First-principles data

Compound	Case	Functional	Remark	Result
OH-covered m-HfO2(-111) (terminal hydroxyls: 2.3 nm⁻², bridging hydroxyls: 2.3 nm⁻²)	reaction RuCp2 → Ru(C5H5)* + C5H5* (RuCp2 = bis(cyclopentadienyl)ruthenium), cell footprint 1.31 nm²	HSE06-D3(BJ)//r2SCAN+rVV10	not checked against measurements	reaction energy (from the separated reactants to the adsorbed products, with the surface annealed) 0.63 eV
clean Cu(111) surface	reaction [C7H5O2]* + HfCl4 → Cl* + [C7H5O2]HfCl3* at a full inhibitor layer of benzoic acid (bound by PhCOOH → C7H5O2* + ½ H2; 5.4 per nm²), cell footprint 1.48 nm²	r2SCAN+rVV10	not checked against measurements; an inhibitor lifts off the surface, over an unknown barrier; from a constrained structure, not a true saddle; includes a rearrangement of the surface; the top may be a constrained point on the way into the layer	transition-state energy (relative to the separated reactants) 1.35 eV
(110)-oriented W with a (2×1) superstructure of O in threefold hollows (one O per two surface W atoms)	Mo(CO)6 adsorbed, cell footprint 1.13 nm²	RPBE//r2SCAN+rVV10	not checked against measurements; a bond of the adsorbed molecule is much longer than in the gas	molecular adsorption energy (negative if bound) 1.25 eV
TiN(111), with a full layer of NH in the places of the next N	reaction N-H* + MoF6 → N-MoF5* + HF, 0.93 nm² cell, gas at 10 Pa	transition-state theory on rev-vdW-DF2//r2SCAN+rVV10	this method missed its lab check on sticking probabilities	log10 of the reverse rate constant in s⁻¹ (250 °C) -3.1; log10 of the reaction probability per collision (250 °C) -5.6